First-principles data

Crystal, Case, Theory, Remark, Mean energy of the minority-spin C p level in the conduction band (above the valence band edge) [eV], Bottom of the minority-spin C p level in the conduction band (above the valence band edge) [eV], Top of the minority-spin C p level in the conduction band (above the valence band edge) [eV], Filling of the minority-spin C p level in the conduction band [%], Share on C of the minority-spin C p level in the conduction band [%]
"AlN (hexagonal, P63mc) with 6.25% C occupancy on the Al site (3.0×10²¹ cm⁻³)", "periodic array of neutral dopants, undoped r2SCAN lattice, site symmetry m, no SOC", TASK on r2SCAN geometries, not checked against measurements, 5.89, 5.60, 6.06, 0.0, 50